Compound	System	Functional	Remark	Result
an O vacancy near the interface of HfO2/SiO2 on Si0.5Ge0.5(001) strained to Si	0.7 Å into the amorphous SiO2 from interface 1, the upper (001) face of Si0.5Ge0.5 against SiO2, total charge 0, reaction: Si-Si + H2O → Si-OH + H-Si	RPBE + transition-state theory with a kT/h prefactor	one path at one site in one model; not checked against measurements	log₁₀ of the forward reaction rate (s⁻¹) including zero-point energy at 125 °C 5.7; log₁₀ of the forward reaction rate (s⁻¹) including zero-point energy at 400 °C 8.9; log10 of the reverse-reaction rate per second with zero-point vibrational energy correction, 125 °C -10.0; log10 of the reverse-reaction rate per second with zero-point vibrational energy correction, 400 °C -0.4
slab model of the tetragonal Hf0.5Zr0.5O2 (100) surface (P42/nmc, free-standing, 8 cation layers)	3 NH3 adsorbed on each side of the slab per 37 Å² cell, Hf and Zr on alternating planes, indexed to a 3.6 × 3.6 × 5.2 Å bulk cell	r²SCAN+rVV10	not checked against measurements	average Bader charge per cation in cation layer 1 from each surface, both sides averaged 2.64 e; average Bader charge per cation in cation layer 2 from each surface, both sides averaged 2.68 e; average Bader charge per cation in cation layer 3 from each surface, both sides averaged 2.68 e; average Bader charge per cation in cation layer 4 from each surface, both sides averaged 2.68 e